Q: What does LAK on r²SCAN geometries give for an O atom (bonded to 3 Ga and 1 Zn at 1.85 to 2.17 Å) in amorphous indium gallium zinc oxide with an atomic ratio of In:Ga:Zn = 1:4:1 (defect-free, quenched sample 7) (remark: such values missed their lab check; a learned potential made the glass)?
A: The ¹⁷O C_Q is -2.21 MHz.

Task: estimate the optB88-vdW//rev-vdW-DF2 result for the reaction AlClF* → AlF* + Cl* on Al/Ru-terminated RuAl(110) (remark: this method puts whole depositions too far uphill).
Answer: surface reaction energy ΔE, each adsorbate in its own cell -0.10 eV

Q: What does ωB97M-V/C-PCM//B3LYP-D4 give for the neutral hydrolysis of the B–O bond of the borosilicate glass model cluster B(OH)2–OSi(OH)3 in water (2 further explicit waters, in pure water, associative path) (remark: this method missed its lab check; in ωB97M-V/SMD it lies below a neighboring minimum, so is no barrier from that side)?
A: The ΔG(separated reactants → H-transfer TS3) at 25 °C is 71.0 kJ/mol and the ΔG‡ of TS4 measured from the separated reactants at 25 °C (B–O scission and H transfer) is 72.8 kJ/mol.

Q: What does binary-encounter-Bethe (BEB) theory on Hartree-Fock orbitals with an ωB97M-V threshold give for gaseous AlCl(NEtMe) (name: chloro(ethylmethylamido)aluminium) (remark: this method missed its lab check)?
A: The maximum total EI cross section is 16.3 Å².

Task: estimate the r²SCAN result for a Ga atom (bonded to 4 O; 3.55 Å from the defect) at an O vacancy holding one H (charge -1; as H on metal; the missing O was bonded to 2 In, 1 Ga and 1 Zn; nearest metals Zn at 2.0 Å, In at 2.2 Å, In at 2.3 Å, Ga at 2.5 Å and Ga at 3.3 Å) in amorphous indium gallium zinc oxide with an atomic ratio of In:Ga:Zn = 4:1:1 (remark: not checked against measurements; a learned potential made the glass; it may ionize in a larger cell; metals trap two of the electrons, and in HSE06 such forms are almost never as stable as charge +1; without the cell's charged background, about 0.2 eV higher per unit of positive charge; with the core hole its sign may differ).
Answer: ΔEB(Ga 1s, initial state) with respect to the pristine-film Ga average -0.06 eV and change in the atom's initial-state Ga 1s binding energy on introducing the defect 0.08 eV

Task: estimate the r²SCAN result for a free-standing (10-11) nanofilm (thickness 2.95 nm) of hexagonal Re [P63/mmc] (28 atomic layers, both faces Re-terminated and cut 0.35 Å above the next layer) (remark: not checked against measurements).
Answer: formation energy per atom relative to the parent bulk crystal at 0 K 0.221 eV per atom and effective surface energy γ_eff at 0 K (excess energy per nominal area) 3.55 J/m2

Q: What does r²SCAN+rVV10 give for one H2 molecule in vitreous MgAl2O4 (at one cell's lowest site, centred 2.65 Å from the nearest atom of the undisturbed glass, closest contact H to O 2.46 Å) (remark: not checked against measurements; a learned potential made the glass)?
A: The solution energy E_sol (gas-phase reference, negative = bound) is -0.04 eV and the zero-point energy correction to the solution energy is 0.10 eV.

Task: estimate the r²SCAN result for InAs (F-43m) with Sn on 6.25% of the As sites (1.1×10²¹ cm⁻³) (periodic array of neutral dopants, at the undoped r2SCAN+rVV10 lattice, no spin-orbit coupling) (remark: not checked against measurements; the mass is rough, as the band is strongly mixed).
Answer: carrier group velocity at the Fermi surface divided by that of the pristine host band, corrected for the array's zone folding 1.03